Y3Cu4Si4 [Immm], wavelength: 1550, thickness: 10
functional: r2SCAN meta-GGA
b* value: -1
CIELAB chroma C*ab: 2
integrated solar absorptance A_sol of an optically flat surface: 51 %
daylight transmittance at a film thickness of 10 nm: 26 %
energy width of the hyperbolic regime: 0.00 eV
ΔR between polarizations at 1550 nm: 18 points

SrCu5P3 [Cmcm], wavelength: 633, thickness: 10
functional: r2SCAN meta-GGA
b* value: -6
CIELAB chroma C*ab: 7
integrated solar absorptance A_sol of an optically flat surface: 53 %
daylight transmittance at a film thickness of 10 nm: 38 %
energy width of the hyperbolic regime: 0.00 eV
ΔR between polarizations at 633 nm: 23 points

YHfNi [Cmcm], wavelength: 633, thickness: 10
functional: r²SCAN+rVV10
b* value: 2
CIELAB chroma C*ab: 2
integrated solar absorptance A_sol of an optically flat surface: 45 %
daylight transmittance at a film thickness of 10 nm: 28 %
energy width of the hyperbolic regime: 0.00 eV
ΔR between polarizations at 633 nm: 9 points

TaNb2B2 [P4/mbm], wavelength: 633, thickness: 10
functional: r2SCAN meta-GGA
b* value: 2
CIELAB chroma C*ab: 2
integrated solar absorptance A_sol of an optically flat surface: 43 %
daylight transmittance at a film thickness of 10 nm: 19 %
energy width of the hyperbolic regime: 0.00 eV
ΔR between polarizations at 633 nm: 9 points

KBaGa [P-3m1], wavelength: 633, thickness: 10
functional: DFT (PBEsol)
b* value: 12
CIELAB chroma C*ab: 12
integrated solar absorptance A_sol of an optically flat surface: 48 %
daylight transmittance at a film thickness of 10 nm: 54 %
energy width of the hyperbolic regime: 0.00 eV
ΔR between polarizations at 633 nm: 22 points

Zr3O [R-3c], wavelength: 555, thickness: 200
functional: DFT (PBEsol)
b* value: 4
CIELAB chroma C*ab: 4
integrated solar absorptance A_sol of an optically flat surface: 42 %
daylight transmittance at a film thickness of 200 nm: 0.00 %
energy width of the hyperbolic regime: 0.00 eV
ΔR between polarizations at 555 nm: 1 points

orthorhombic nickel monosilicide [Pnma], wavelength: 633, thickness: 10
functional: r2SCAN meta-GGA
b* value: 4
CIELAB chroma C*ab: 5
integrated solar absorptance A_sol of an optically flat surface: 47 %
daylight transmittance at a film thickness of 10 nm: 22 %
energy width of the hyperbolic regime: 0.00 eV
ΔR between polarizations at 633 nm: 6 points

Ta6Nb5Rh [Immm], wavelength: 633, thickness: 10
functional: DFT (PBEsol)
b* value: 4
CIELAB chroma C*ab: 4
integrated solar absorptance A_sol of an optically flat surface: 31 %
daylight transmittance at a film thickness of 10 nm: 20 %
energy width of the hyperbolic regime: 0.00 eV
ΔR between polarizations at 633 nm: 1 points